Computed values

Task: estimate the ωB97X-D3(BJ) result for gaseous BOCl⁻ (doublet, anion of: chlorooxoboron).
Answer: harmonic wavenumber (mode 1 of 3 in ascending order) 289 cm-1, harmonic wavenumber (mode 2 of 3 in ascending order) 494 cm-1 and harmonic wavenumber (mode 3 of 3 in ascending order) 1680 cm-1

Q: What does rev-vdW-DF2 on r2SCAN+rVV10 geometries give for the reaction Si-O + HCl → Si-Cl + H-O of one molecule with one Si-O bond in amorphous Si₄₂C₁₀O₆₄ cell representing H-free SiOC with 9 at.% C (a single typical 1.66 Å bond between the attacked Si (bound to 3 O, 1 C) and the leaving O (bound to 2 Si, bond angle 129°)) (remark: barely checked against measurements; the glass is a bond-switching model; probably about 0.2 eV too low, to judge by coupled cluster on molecules)?
A: The transition-state energy (relative to the free gas and the empty glass) is 1.77 eV and the activation barrier (from the molecule's lowest state beside the bond) is 2.17 eV.